PBEsol predicts that CsMoSO₆ (P312) has a density of states within about 0.2 eV of the Fermi level of 0.255 states/eV per atom, a spin polarisation near the Fermi level of 11.74 % and a largest spin moment on one atom of 0.155 μB.

PBEsol gives Hf₂Co₆B (Fm3̄m) (+0.75% isotropic strain within the (001) plane) a density of states within about 0.2 eV of the Fermi level of 0.792 states/eV per atom, a spin polarisation near the Fermi level of -1.56 %, a largest spin moment on one atom of 0.414 μB, a magnetocrystalline anisotropy (positive for an easy axis) of 0.002 meV/atom, a magnetocrystalline anisotropy per volume (positive for an easy axis) of 0.027 MJ/m³ and an orbital moment of the most magnetic element of 0.016 μB.

LAK gives Fe9Pt (P-6m2) (on the lattice of Ru9Pt) a density of states within about 0.2 eV of the Fermi level of 1.085 states/eV per atom, a spin polarisation near the Fermi level of -75.62 % and a largest spin moment on one atom of 3.111 μB.

WC gives Cd₃In (Pm3̄m) ((001) biaxial strain, ε∥ = +2.4%, ε⊥ = 0) a density of states within about 0.2 eV of the Fermi level of 0.383 states/eV per atom, a mean Fermi velocity of 13.10 10⁵ m/s, an energy relative to the unstrained cell of 10.28 meV/atom and a mean in-plane stress, positive in tension of 2.718 GPa.